First-principles data

Q: What does r2SCAN+SOC give for hexagonal Pt3Al2 (P6_3/mmc, no. 194) (remark: doubtful: it includes the strain energy of another functional's geometry)?
A: The formation energy from the elements is -0.89 eV atom⁻¹.

Task: estimate the vdW-DF-cx result for the (100) surface of CaCu4Zn4 (I4/m) (8.2 Å film) (remark: doubtful: it includes the strain energy of another functional's geometry).
Answer: γ_surf 1.05 J/m2